First-principles data

Within PBEsol on r²SCAN+rVV10 geometries, a free-standing (100) film of 6 cation layers cut from monoclinic (P21/c) HfO2 (with 1 H2O taken up on each face per 27 Å² cell) (remark: not checked against measurements) is found to have an energy relative to the bulk monoclinic (P21/c) phase and free H2O at 0 K of 201.2 meV per cation.
Within r²SCAN+rVV10, a freestanding (-111)-oriented monoclinic Hf0.5Zr0.5O2 (P21/c) thin film with a thickness of 5 cation layers (Hf and Zr in alternate planes, with 4 H2O taken up on each face per 44 Å² cell) (remark: not checked against measurements) is found to have an energy relative to the bulk monoclinic (P21/c) phase and free H2O at 0 K of -109.1 meV per cation.